K2ZrSe2S (space group C2/c) | r2SCAN+rVV10 | absolute value of eQV_zz/h at the zirconium nucleus 8.19 MHz | frequency of the uppermost Zr NQR line 2.25 MHz | V_zz(Se) 1.90 ×10²¹ V/m² | Se quadrupolar asymmetry parameter η_Q 0.57 | V_zz(S) -2.11 ×10²¹ V/m² | S quadrupolar asymmetry parameter η_Q 0.85
strontium calcium copper nitride SrCa4Cu2N4 (space group No. 130) | r2SCAN | absolute value of eQV_zz/h at the calcium nucleus 4.73 MHz | frequency of the uppermost Ca NQR line 0.997 MHz | V_zz(Cu) -13.2 ×10²¹ V/m² | Cu quadrupolar asymmetry parameter η_Q 0.15 | absolute value of eQV_zz/h at the copper nucleus 70.0 MHz | frequency of the uppermost Cu NQR line 35.1 MHz
intermetallic ZrAuIn2 (space group No. 123) | r2SCAN | absolute value of eQV_zz/h at the indium nucleus 290 MHz | frequency of the uppermost In NQR line 48.3 MHz
HfNiRh2 (space group P4/mmm) | r2SCAN | absolute value of eQV_zz/h at the nickel nucleus 0.284 MHz | frequency of the uppermost Ni NQR line 0.142 MHz | V_zz(Rh) -5.84 ×10²¹ V/m² | Rh quadrupolar asymmetry parameter η_Q 0.30
copper gallium titanium telluride CuGaTiTe3 (space group No. 11) | r2SCAN+rVV10 | absolute value of eQV_zz/h at the gallium nucleus 14.6 MHz | frequency of the uppermost Ga NQR line 7.94 MHz | V_zz(Ti) -1.91 ×10²¹ V/m² | Ti quadrupolar asymmetry parameter η_Q 0.22 | absolute value of eQV_zz/h at the titanium nucleus 11.4 MHz | frequency of the uppermost Ti NQR line 2.43 MHz
strontium tantalum platinum phosphide Sr2TaPt7P3 (space group No. 119) | r2SCAN | absolute value of eQV_zz/h at the tantalum nucleus 63.7 MHz | frequency of the uppermost Ta NQR line 13.7 MHz
EuMoO4 (space group I41/a) | r2SCAN | absolute value of eQV_zz/h at the molybdenum nucleus 2.55 MHz | frequency of the uppermost Mo NQR line 0.766 MHz | V_zz(O) 2.81 ×10²¹ V/m² | O quadrupolar asymmetry parameter η_Q 0.21 | absolute value of eQV_zz/h at the oxygen nucleus 1.74 MHz | frequency of the uppermost O NQR line 0.518 MHz
intermetallic CaLa2Pd4Ga3 (space group No. 115) | r2SCAN | absolute value of eQV_zz/h at the lanthanum nucleus 27.0 MHz | frequency of the uppermost La NQR line 5.57 MHz
Pd2Cu8Zn (space group P-1) | r2SCAN | absolute value of eQV_zz/h at the zinc nucleus 6.91 MHz | frequency of the uppermost Zn NQR line 1.98 MHz
intermetallic Sc2Hf3Co2 (space group No. 12) | r2SCAN | absolute value of eQV_zz/h at the cobalt nucleus 51.4 MHz | frequency of the uppermost Co NQR line 10.8 MHz
Ga2CaSe2S2 (space group No. 66) | r2SCAN | absolute value of eQV_zz/h at the gallium nucleus 11.8 MHz | frequency of the uppermost Ga NQR line 6.76 MHz | V_zz(Se) -20.0 ×10²¹ V/m² | Se quadrupolar asymmetry parameter η_Q 0.61 | V_zz(S) -8.66 ×10²¹ V/m² | S quadrupolar asymmetry parameter η_Q 0.53
intermetallic V2Ni8Pd (space group No. 2) | r2SCAN | absolute value of eQV_zz/h at the palladium nucleus 112 MHz | frequency of the uppermost Pd NQR line 32.5 MHz
Cs2LiVCl6 (space group P-3m1) | r2SCAN+U+rVV10 | absolute value of eQV_zz/h at the lithium nucleus 0.038 MHz | frequency of the uppermost Li NQR line 0.019 MHz | V_zz(V) 7.33 ×10²¹ V/m² | V quadrupolar asymmetry parameter η_Q 0.53 | absolute value of eQV_zz/h at the vanadium nucleus 9.22 MHz | frequency of the uppermost V NQR line 1.92 MHz
lanthanum copper chloride LaCuCl4 (space group No. 141) | r2SCAN+rVV10 | absolute value of eQV_zz/h at the copper nucleus 6.23 MHz | frequency of the uppermost Cu NQR line 3.12 MHz | V_zz(Cl) -5.84 ×10²¹ V/m² | Cl quadrupolar asymmetry parameter η_Q 0.89 | absolute value of eQV_zz/h at the chlorine nucleus 11.5 MHz | frequency of the uppermost Cl NQR line 6.49 MHz
CrAsTe (space group No. 29) | r2SCAN | absolute value of eQV_zz/h at the arsenic nucleus 227 MHz | frequency of the uppermost As NQR line 114 MHz | V_zz(Te) 35.6 ×10²¹ V/m² | Te quadrupolar asymmetry parameter η_Q 0.03
NbV2Pt8 (space group C2/m) | r2SCAN | absolute value of eQV_zz/h at the vanadium nucleus 1.40 MHz | frequency of the uppermost V NQR line 0.298 MHz